Computed values

HSE run on Er3O4Cl (Cmcm, No. 63) (remark: 4f levels left out) finished: calculated direct gap E_g^dir = 5.68 eV
r²SCAN run on In3AgP2Te2 (P-4m2, No. 115) finished: mass density = 5.39 g cm⁻³, energy relative to competing phases = 26 meV/atom, energy of cohesion = 3.02 eV per atom
DD-r2SCANH with spin-orbit coupling run on YScO3 (Pnma) finished: bandgap difference (lowest direct − fundamental, DD-r2SCANH) = 0.00 eV
r2SCAN+rVV10 run on calcium bismuth oxide (Ca3Bi2O) (Cmcm, No. 63), (130) facet finished: work function = 3.8 eV
r2SCAN with independent particles and HSE06's gap, at long wavelengths run on yttrium oxyselenide (P-3m1, No. 164) finished: independent-particle birefringence Δn in the long-wavelength limit = 0.037, static refractive index in the independent-particle approximation = 2.24
r²SCAN run on LaYPd4 (F-43m) finished: formation energy per atom = -0.8 eV per atom
r2SCAN+U run on iron titanium oxide (Fe6Ti4O15) (P-1, No. 2) finished: mass density = 4.84 g cm⁻³, energy relative to competing phases = 4 meV/atom
GGA-PBEsol run on Li-Zr-In compound LiZr3In4 (P4/mmm, No. 123) finished: B_0 = 84 GPa
linear response in r2SCAN run on KSrNb2O6 (P4/mmm) finished: dimensionless e-ph coupling constant = 0.19
HSE run on spinel Sn3N4 (Fd-3m) finished: calculated bandgap energy = 1.6 eV [measured: band gap 1.55 eV (γ, spinel)]
r²SCAN run on RbAlF4 (Pmmn) finished: largest principal value of the r2SCAN BTE lattice thermal conductivity tensor at 300 K = 4.00 W/(m K)
Ziman's formula (on r2SCAN's electron-phonon coupling, with PBEsol's spin-orbit correction) run on Sc3TlO (Pm-3m) finished: relative temperature coefficient of the electron-phonon resistivity, d(ln ρ)/dT, at 300 K = 0.393 % per K
r²SCAN run on monoclinic bismuth scandate finished: largest principal value of the r2SCAN BTE lattice thermal conductivity tensor at 300 K = 3.00 W/(m K)
r²SCAN run on Ti-In compound Ti3In2 (P4/m, No. 83) finished: √⟨v_F²⟩ = 1.90 10⁵ m/s, plasma frequency along the a axis = 1.49 eV, ω_p,b = 1.49 eV, intraband plasma frequency for c-axis polarisation = 1.67 eV
r²SCAN run on yttrium zirconium oxide (Y4Zr3O12) (P1, No. 1), temperature: 300 finished: c-axis κ_lat at 300 K from first-principles Boltzmann transport (r²SCAN) = 3.09 W/(m K)
r²SCAN run on In4GeS4 (Pa-3), (111) surface finished: ionization potential = 5.7 eV